First-principles data

Task: estimate the TASK result for the O interstitial near the interfaces of a HfO2/SiO2/Si(110) gate stack (1.6 Å into the amorphous HfO2 from interface 3, the second interface of SiO2 with HfO2, bonded to 2 Hf + 1 O at charge 0, bonded to 3 Hf at charge -2) (remark: one site in one model; one charge is only metastable; the defect moves or rebonds away from this site; the same calculation in HSE06 missed its lab check).
Answer: energy of the 0/-2 charge transition level above the valence-band maximum of silicon -0.96 eV

Task: estimate the TASK result for the O interstitial near the interfaces of a Hf0.5Zr0.5O2/SiO2/Si(001) gate stack (0.6 Å into the Si from interface 1, the upper (001) face of Si against SiO2, bonded to 2 Si at charge 0, bonded to 2 Si at charge -2) (remark: one site in one model; its rebonding leaves an atom further out short of a bond; the defect moves or rebonds away from this site; not converged with the cell's size; its depth differs with its charge; the same calculation in HSE06 missed its lab check).
Answer: energy of the 0/-2 charge transition level above the valence-band maximum of silicon 0.65 eV

Q: What does TASK give for a V_O–2H complex near the Si4O5N2/Si(001) interface (4.7 Å into the amorphous Si4O5N2 from interface 1) (remark: one site in one model; one charge is only metastable; the passivant doesn't stay bonded at the defect; the defect moves or rebonds away from this site; its rebonding leaves an atom further out short of a bond; the same calculation in HSE06 missed its lab check)?
A: The energy of the +4/+3 charge transition level above the valence-band maximum of silicon is -1.54 eV and the energy of the +3/+2 charge transition level above the valence-band maximum of silicon is -0.66 eV.

Task: estimate the HISS result for the hydrogen–oxygen-vacancy complex in the vicinity of the Si(001)–SiO2 interface (0.5 Å into the amorphous SiO2 from interface 1) (remark: one site in one model; the same calculation in HSE06 missed its lab check).
Answer: energy of the +1/0 charge transition level above the valence-band maximum of silicon 1.13 eV and energy of the 0/-1 charge transition level above the valence-band maximum of silicon 1.37 eV

Q: What does HISS give for the H interstitial near the interfaces of a ZrO2/SiO2/Si(001) gate stack (0.7 Å into the amorphous SiO2 from interface 2, the first interface of SiO2 with ZrO2, bonded to 1 O at charge +1, bonded to 2 Zr at charge -1) (remark: one site in one model; one charge is only metastable; the H stays a proton, with its electrons on the stack's own atoms; its depth differs with its charge; the same calculation in HSE06 missed its lab check)?
A: The energy of the 0/-1 charge transition level above the valence-band maximum of silicon is -0.08 eV.

Q: What does HISS give for the near-interfacial Pt_Si defect with H incorporated in Si3N4-on-Si(001) (3.9 Å into the Si from interface 1) (remark: one site in one model; not checked against measurements)?
A: The energy of the +1/0 charge transition level above the valence-band maximum of silicon is 0.34 eV and the energy of the 0/-1 charge transition level above the valence-band maximum of silicon is 0.70 eV.

Task: estimate the TASK result for an S atom substituting the N of an N dangling bond with two Si back-bonds near the interface of Si2N2O with Si(001) (0.4 Å into the amorphous Si2N2O from interface 1) (remark: one site in one model; one charge is only metastable; the defect moves or rebonds away from this site; the same calculation in HSE06 missed its lab check).
Answer: energy of the +2/0 charge transition level above the valence-band maximum of silicon -0.51 eV

Q: What does TASK give for a Si vacancy near the interface of HfO2 on Si(001) (3.1 Å into the Si from interface 1, the upper (001) face of Si against HfO2) (remark: one site in one model; a metastable level in HSE06; the same calculation in HSE06 missed its lab check)?
A: The energy of the -1/-2 charge transition level above the valence-band maximum of silicon is 0.79 eV.